PBEsol gives a neutral missing sodium atom in KNaTa₂O₆ (Amm2, No. 38) (40-atom supercell, referenced to the pure elements) a defect formation enthalpy ΔHf of 4.13 eV.
LDA predicts that the (11-20) surface of AuAg4In (P3m1) (4.4 Å film) has a work function φ of 4.73 eV.
HSE06 gives a neutral Ca vacancy in CaLa3Te4 (Cmmm) (32-atom cell, from the pure elements) (remark: doubtful: it includes the strain energy of another functional's geometry) a defect formation enthalpy ΔHf of 1.30 eV.
HSE06 predicts that the (010) surface of Sc₅SnTe₅ (C2/m, No. 12) (film 8.7 angstroms in thickness) (remark: doubtful: it includes the strain energy of another functional's geometry) has an E_surf of 0.42 J m-2.
r2SCAN gives the (110) surface of FeCo₂Pt₅Ni₂ (P2/m, No. 10) (film 6.9 angstroms in thickness) an average DOS within approximately ±0.2 eV of the Fermi level of 0.761 states/eV per atom, a spin polarization P close to the Fermi level of -58.05 % and a largest local magnetic moment (spin contribution) of 3.479 μB.
HSE12s predicts that Fe₂Pd₄Se₃S (Cm, No. 8) has a calculated energy gap of 0.00 eV.
HISS gives the (100) surface of HfZrTi₂As₂ (I4mm, No. 107) (film 7.5 angstroms in thickness) a calculated energy gap of 0.00 eV.
HSE06 predicts that neutral interstitial hydrogen in Hf₆CN (P3̄1c, No. 163) (cell size N_atoms = 32) has an average DOS within approximately ±0.4 eV of the Fermi level of 0.458 states/eV per atom.
r2SCAN gives Mg₄PdAg₂Sn (R3̄m, No. 166) an average DOS within approximately ±0.4 eV of the Fermi level of 0.265 states/eV per atom.
As measured, bulk CoGa3 (tetragonal, P42/mnm) has a band gap of 0 eV (a metal, no gap). MS2 gives the (100) surface of CoGa₃ (P4₂/mnm, No. 136) (film 9.3 angstroms in thickness) a calculated energy gap of 0.00 eV.
HSE06 predicts that the (010) surface of La₂NiTiO₆ (P2₁/c, No. 14) (film 8.3 angstroms in thickness) has a magnetic moment of 0.20 μB per atom.
BEEF-vdW gives Y₄Ir₃Cu (P4/mmm, No. 123) a volume of 20.7 Å^3/atom.
MACE-MPA-0 (machine-learned potential) gives LaYAu₄ (P4/mmm, No. 123) a volume of 23.0 Å^3/atom.
r2SCAN gives a substitutional aluminum impurity at the magnesium site in MgPd₄In₃ (I4/mmm, No. 139) (on 1 of 4 sublattice sites) (remark: doubtful) a substitutional energy of 0.01 eV.
r2SCAN+rVV10 gives a free-standing 2D crystal of Bi₂Te₃ (Pnma, No. 62) (1 layer thick) (remark: doubtful: it includes the strain energy of another functional's geometry) a ΔHf of -0.13 eV atom⁻¹.
r2SCAN predicts that neutral antisite tin on the germanium sublattice (site 3 of 4) in SnGeTe₂ (Cm, No. 8) (48-atom supercell, referenced to the pure elements) has a defect formation enthalpy ΔHf of -0.46 eV.